Computed values

orthorhombic CuSn (space group Pnma) was studied in r²SCAN, where its real relative permittivity (n² − k²) at 633 nm equals -17 and its imaginary permittivity ε″ at 633 nm equals 29. Within r²SCAN, orthorhombic BaLaAuTeS2 (space group Cmcm) is found to have a r²SCAN energy gap without spin-orbit interaction of 1.34 eV.